DFT results

compound  space group  case  theory  formation enthalpy [eV per atom]  experimental value
RbLu2F7  P-31c  -  r2SCAN  -4.10  -
LiOH·H2O  Pmc2_1  -  r2SCAN+rVV10  -1.37  LiOH(H2O) (C2/m): formation enthalpy = -188.77 kcal/mol (single crystal, 298 K)
Li3MnFe2F12  I4_1md  -  HSE06  -2.82  -
LiSnF3  P6_3mc  -  HSE06+D3  -2.60  -
lithium metaborate  Aem2  -  r2SCAN  -2.49  LiBO2 (P21/c): formation enthalpy = -1032.2 kJ/mol (298.15 K)
CaSn2As2  R-3m  -  r2SCAN+rVV10  -0.63  -
WNF3  Imm2  -  r2SCAN+U+rVV10  -1.88  -
Ra2CdAs2  Cmc2_1  -  r2SCAN+rVV10  -1.03  -
SrRu2As2  I4/mmm  -  PBE  -0.66  -
Cu2ZnGeSe4  P-42c  -  r2SCAN  -0.44  -
CsBi2CuS4  Cmc2_1  -  r2SCAN+rVV10  -0.67  -
KLiBeO2  Pbcm  -  r2SCAN+rVV10  -2.19  -
Lu2O2IBr  P2_1/m  -  HSEsol  -2.95  -
lithium aluminum disulfide  Pmc2_1  -  HSEsol  -1.42  -
Hg2OI  C2/c  -  r2SCAN+rVV10  -0.38  -
VCoB5  P-3m1  -  r2SCAN  -0.19  -
NiCrF6  Fm-3m  -  r2SCAN+U  -2.49  -
TlBaO2Br  C2/m  -  HSE06  -1.60  -
Sr3CaN2Cl2  Cm  -  HSE06  -1.50  -
double perovskite Sr2CdTeO6  -  -  r2SCAN  -2.17  -
magnesium tetrahydroborate  P-3m1  -  vdW-DF-cx  -0.09  -
Mg2SI2  P3m1  -  r2SCAN+D3  -1.25  -
NaTl2  P6/mmm  -  r2SCAN  -0.10  -
Eu2O2Br  C2/m  -  PBE  -2.77  -
K3LaTe6  R-3c  -  r2SCAN+rVV10  -1.00  -
Ca2Au2O5  P42/m  -  PBE  -1.44  -
TaIrGe  P6_3mc  without spin polarization  r2SCAN  -0.46  -
Mn2FeTaO6  R3  -  r2SCAN+U  -2.39  -
RuReO4  C2/m  -  r2SCAN  -1.45  -
CsPt3In4  P4/mmm  without spin polarization  r2SCAN  -0.42  -
GdMnRuH6  F-43m  -  r2SCAN  -0.37  -
Ta3B4C  R-3m  -  PBE  -0.66  -